First-principles data

At the r2SCAN+D3(BJ) level, a Pt-on-Al substitution (Pt_{Al}) in rhombohedral perovskite AlBiO3 (1 of 8 replaced) shows a calculated widest gap near the Fermi level of 2.148 eV and a calculated gap between filled and empty levels of 0.000 eV.
According to DFT-LDA, a sheet of ordered Sn0.5Ge0.5Se0.5Te0.5 (Pm) (1 monolayer) has a cleavage energy of 0.5 J/m².